Simulation summary

crystal & case & method & remark & ΔEB(C 1s) relative to the free Hhfac molecule's C bonded to 3 F and C (non-H neighbours at 1.32, 1.34, 1.35 and 1.54 Å) [eV] \\
\hline
a-InGaZnO₄ (6.9 OH/nm²) & C atom (bonded to 3 F and C; one of 2 alike) of intact adsorbed hexafluoroacetylacetone (enol), adsorbed at a surface density of 0.86 × 10¹⁴ per cm² & HSE06 ΔSCF on r2SCAN+rVV10 geometries & not checked against measurements; one small patch, and a learned potential made the glass; the surface is metastable, as it has a lower form; at best metastable, as a reacted form is lower; a bond of the surface opens & -1.50 \\